First-principles data

MACE-MPA-0 (machine-learned potential) predicts that BaCuSe2 [P4/nmm] has a min. optical phonon freq. at Γ (imag. as negative) of 40.67 cm^-1. DFT (PBEsol) predicts that Sc4Cu2ZnAl intermetallic [R-3m] has a min. optical phonon freq. at Γ (imag. as negative) of 75.87 cm^-1. MACE-MPA-0 (machine-learned potential) gives ordered PtGe0.5Si0.5 [Pmc2_1] a min. optical phonon freq. at Γ (imag. as negative) of 11.44 cm^-1. PET-MAD-S 1.6 (machine-learned potential) predicts that BaRuRhP2 (barium ruthenium rhodium phosphide) [I-4m2] has a min. optical phonon freq. at Γ (imag. as negative) of 71.63 cm^-1. MACE-MPA-0 (machine-learned potential) predicts that Cr4AuGeC2 [P-6m2] has a min. optical phonon freq. at Γ (imag. as negative) of 46.99 cm^-1. DFT (PBEsol) gives V2WCr3 intermetallic [Cmmm] a min. optical phonon freq. at Γ (imag. as negative) of 150.5 cm^-1. EAM (force field) predicts that Co3CuAl2 intermetallic [P3m1] (remark: doubtful: it relaxed to a cell whose proportions differ from the given one's by over 8%) has a min. optical phonon freq. at Γ (imag. as negative) of 44.66 cm^-1. PET-OMAD-S (machine-learned potential) predicts that NbMo intermetallic [P4/nmm] has a min. optical phonon freq. at Γ (imag. as negative) of 135.0 cm^-1. DFT (PBEsol) predicts that ZnYAsO [R-3m] has a min. optical phonon freq. at Γ (imag. as negative) of 64.96 cm^-1. DFT (PBEsol) gives NbNi intermetallic [P4/mmm] a min. optical phonon freq. at Γ (imag. as negative) of 186.6 cm^-1. SevenNet-0 (machine-learned potential) gives ScTi2Co3 intermetallic [P4/mmm] a min. optical phonon freq. at Γ (imag. as negative) of -58.12 cm^-1. PET-OMat-S (machine-learned potential) gives HfFeIrGa intermetallic [F-43m] a min. optical phonon freq. at Γ (imag. as negative) of 169.2 cm^-1.